Calculated properties

formula  theory  remark  result
H-terminated diamond (110) contacted by Ni2In3  r²SCAN with HSE06 band edges  this method failed its lab check  Schottky barrier height for electrons 4.91 eV; Schottky barrier height for holes 0.39 eV
Pnma YScO3(001) on Fm-3m Al(110)  r²SCAN+rVV10  this method missed its lab check  out-of-plane ε∞ of the film 4.43